Q: What does r2SCAN+rVV10 give for Sb₄SSe₂Te₃ (space group Cm) (remark: doubtful: the gap is so narrow that the bands may be inverted)?
A: The hole mass (harmonic mean over directions) is 0.107 m_e.

Task: estimate the r2SCAN+D3(BJ) result for a sheet of BiSbSeTe₂ (space group P2₁/m) (2 layers).
Answer: hole mass (harmonic mean over directions) 0.424 m_e

Q: What does DFT-r2SCAN give for aluminum indium gallium arsenide (Al₃In₅Ga₂As₁₀) (space group Pm)?
A: The hole mass (harmonic mean over directions) is 0.141 m_e and the energy of mixing from In4GaAs5 and Al4GaAs5 in the Cm structure is 5.917 meV/atom.

Q: What does r2SCAN+D3(BJ) give for a sheet of GaTe (gallium telluride) (space group R3m) (1 layer)?
A: The hole mass (harmonic mean over directions) is 2.008 m_e.

Q: What does vdW-DF give for indium aluminum oxide (InAlO₃) (space group R3c) (remark: doubtful)?
A: The hole mass (harmonic mean over directions) is 2.881 m_e.

Q: What does DFT-r2SCAN give for BaSr2Ti2SnO9 (space group P3m1)?
A: The hole mass (harmonic mean over directions) is 1.140 m_e.

Q: What does PBE+D3(BJ) give for a sheet of AuI (gold(I) iodide) (space group P4₂/ncm) (1 layer)?
A: The hole mass (harmonic mean over directions) is 0.410 m_e.

Task: estimate the GLLB-SC result for a sheet of CaFCl (space group P3m1) (1 layer).
Answer: hole mass (harmonic mean over directions) 1.779 m_e